tetragonal Cu4TiTe4 (copper titanium telluride) (I-42m), at 600 kelvin
functional: r2SCAN
lattice component of thermal conductivity (κl): 1.8 W/(m·K)
lattice contribution to thermal conductivity in the isotopically pure limit: 1.8 W/(m·K)
phonon thermal conductivity for a grain size of 100 nm: 1.2 W/(m·K)
phonon thermal diffusivity: 1.0 mm²/s
constant-volume heat capacity: 1.72 MJ/(m³ K)
heat-capacity-weighted anharmonic linewidth-to-frequency ratio in percent: 5.8

tetragonal copper cobalt tin sulfide (Cu2CoSnS4) (I-42m), at 600 kelvin
functional: r2SCAN
κL along a: 4.5 W/(m·K)
κph ∥ b: 4.5 W/(m·K)
κL along c: 4.1 W/(m·K)

monoclinic In2S5 (indium sulfide) (Cc), at 300 kelvin
functional: r2SCAN+rVV10
κL along a: 1.1 W/(m·K)
κph ∥ b: 0.50 W/(m·K)
κL along c: 0.73 W/(m·K)

FeGa (R-3m), at 600 K
functional: r2SCAN
remark: metallic, and in good metals electrons carry most of the heat; the lattice part leaves out scattering by electrons, so may be too high
κL along a: 1.4 W/(m·K)
κph ∥ b: 1.4 W/(m·K)
κL along c: 1.7 W/(m·K)

orthorhombic CaSF (Cmce), at 300 kelvin
functional: r2SCAN
lattice component of thermal conductivity (κl): 3.7 W/(m·K)
lattice contribution to thermal conductivity in the isotopically pure limit: 3.7 W/(m·K)
phonon thermal conductivity for a grain size of 100 nm: 3.1 W/(m·K)
phonon thermal diffusivity: 1.7 mm²/s
constant-volume heat capacity: 2.16 MJ/(m³ K)
heat-capacity-weighted anharmonic linewidth-to-frequency ratio in percent: 2.6

orthorhombic CaZnCo2F8 (calcium zinc cobalt fluoride) (Cmmm), at 300 kelvin
functional: r2SCAN+U
κL along a: 3.9 W/(m·K)
κph ∥ b: 3.0 W/(m·K)
κL along c: 5.1 W/(m·K)

CuIn5S8 (C2), at 300 K
functional: r2SCAN
κL along a: 4.5 W/(m·K)
κph ∥ b: 5.7 W/(m·K)
κL along c: 4.5 W/(m·K)

tetragonal KCeSe4 (potassium cerium selenide) (P4/nbm), at 300 kelvin
functional: r2SCAN+rVV10
κL along a: 2.6 W/(m·K)
κph ∥ b: 2.6 W/(m·K)
κL along c: 0.85 W/(m·K)

hexagonal NaCe3GeS7 (P6_3), at 600 kelvin
functional: r2SCAN
κL along a: 0.96 W/(m·K)
κph ∥ b: 0.96 W/(m·K)
κL along c: 1.3 W/(m·K)

tetragonal CuIn2AsTe2 (I-4m2), at 300 kelvin
functional: r2SCAN+rVV10
lattice component of thermal conductivity (κl): 8.7 W/(m·K)
lattice contribution to thermal conductivity in the isotopically pure limit: 8.8 W/(m·K)
phonon thermal conductivity for a grain size of 100 nm: 4.1 W/(m·K)
phonon thermal diffusivity: 6.4 mm²/s
constant-volume heat capacity: 1.36 MJ/(m³ K)
heat-capacity-weighted anharmonic linewidth-to-frequency ratio in percent: 1.4

ZrSi2O6 (C2/c), at 600 K
functional: r2SCAN
lattice component of thermal conductivity (κl): 4.5 W/(m·K)
lattice contribution to thermal conductivity in the isotopically pure limit: 4.5 W/(m·K)
phonon thermal conductivity for a grain size of 100 nm: 3.6 W/(m·K)
phonon thermal diffusivity: 1.6 mm²/s
constant-volume heat capacity: 2.79 MJ/(m³ K)
heat-capacity-weighted anharmonic linewidth-to-frequency ratio in percent: 2.7

orthorhombic RuOF3 (P2_12_12_1), at 600 kelvin
functional: r2SCAN
κL along a: 1.5 W/(m·K)
κph ∥ b: 2.9 W/(m·K)
κL along c: 1.8 W/(m·K)

NdMnSbO (P4/nmm), at 600 K
functional: r2SCAN
κL along a: 3.6 W/(m·K)
κph ∥ b: 3.6 W/(m·K)
κL along c: 1.5 W/(m·K)

monoclinic InF2 (indium fluoride) (C2/c), at 300 kelvin
functional: r2SCAN
lattice component of thermal conductivity (κl): 1.0 W/(m·K)
lattice contribution to thermal conductivity in the isotopically pure limit: 1.0 W/(m·K)
phonon thermal conductivity for a grain size of 100 nm: 0.92 W/(m·K)
phonon thermal diffusivity: 0.44 mm²/s
constant-volume heat capacity: 2.25 MJ/(m³ K)
heat-capacity-weighted anharmonic linewidth-to-frequency ratio in percent: 8.0

cubic La6Sb4O12Se3 (Fd-3m), at 300 kelvin
functional: r2SCAN
lattice component of thermal conductivity (κl): 1.3 W/(m·K)
lattice contribution to thermal conductivity in the isotopically pure limit: 1.3 W/(m·K)
phonon thermal conductivity for a grain size of 100 nm: 1.1 W/(m·K)
phonon thermal diffusivity: 0.66 mm²/s
constant-volume heat capacity: 1.91 MJ/(m³ K)
heat-capacity-weighted anharmonic linewidth-to-frequency ratio in percent: 4.1

Ca2InVO6 (P21/c), at 300 K
functional: r2SCAN
κL along a: 3.4 W/(m·K)
κph ∥ b: 3.2 W/(m·K)
κL along c: 3.6 W/(m·K)

trigonal lanthanum dioxymonocyanamide (La2O2(CN2)) (P-3m1), at 300 kelvin
functional: r2SCAN
lattice component of thermal conductivity (κl): 7.2 W/(m·K)
lattice contribution to thermal conductivity in the isotopically pure limit: 7.2 W/(m·K)
phonon thermal conductivity for a grain size of 100 nm: 5.3 W/(m·K)
phonon thermal diffusivity: 3.8 mm²/s
constant-volume heat capacity: 1.89 MJ/(m³ K)
heat-capacity-weighted anharmonic linewidth-to-frequency ratio in percent: 3.7

SiS2-type beryllium iodide, at 600 kelvin
functional: r2SCAN+rVV10
lattice component of thermal conductivity (κl): 0.71 W/(m·K)
lattice contribution to thermal conductivity in the isotopically pure limit: 0.71 W/(m·K)
phonon thermal conductivity for a grain size of 100 nm: 0.67 W/(m·K)
phonon thermal diffusivity: 0.60 mm²/s
constant-volume heat capacity: 1.18 MJ/(m³ K)
heat-capacity-weighted anharmonic linewidth-to-frequency ratio in percent: 7.0

orthorhombic Y3O4Br (Cmcm), at 600 kelvin
functional: r2SCAN
κL along a: 3.9 W/(m·K)
κph ∥ b: 2.2 W/(m·K)
κL along c: 3.3 W/(m·K)

triclinic Y6CrSi2S14 (P1), at 300 kelvin
functional: r2SCAN
lattice component of thermal conductivity (κl): 1.6 W/(m·K)
lattice contribution to thermal conductivity in the isotopically pure limit: 1.6 W/(m·K)
phonon thermal conductivity for a grain size of 100 nm: 1.2 W/(m·K)
phonon thermal diffusivity: 0.90 mm²/s
constant-volume heat capacity: 1.78 MJ/(m³ K)
heat-capacity-weighted anharmonic linewidth-to-frequency ratio in percent: 2.3

trigonal AgCuF6 (silver copper fluoride) (P312), at 300 kelvin
functional: r2SCAN
κL along a: 7.4 W/(m·K)
κph ∥ b: 7.4 W/(m·K)
κL along c: 13 W/(m·K)

monoclinic Tb2Te4O11 (C2/c), at 300 kelvin
functional: r2SCAN
κL along a: 3.1 W/(m·K)
κph ∥ b: 2.5 W/(m·K)
κL along c: 2.3 W/(m·K)

orthorhombic ZnFeAlO4 (zinc iron aluminum oxide) (Imma), at 600 kelvin
functional: r2SCAN+U
κL along a: 9.7 W/(m·K)
κph ∥ b: 9.8 W/(m·K)
κL along c: 9.4 W/(m·K)

Cs2SnAs2O6 (P-3m1), at 300 K
functional: r2SCAN
κL along a: 3.2 W/(m·K)
κph ∥ b: 3.2 W/(m·K)
κL along c: 0.62 W/(m·K)